Simulation summary

Zr$_2$ZnGa$_3$ [R-3m, No. 166], neutral missing Zr atom ($\mathrm{v_{Zr}}$), 24-site supercell
functional: BEEF-vdW
density of states within about 0.4 eV of the Fermi level: 0.452 states/eV per atom

Ga$_2$NP [Cm, No. 8]
functional: HSE06
volume: 15 Å³ per atom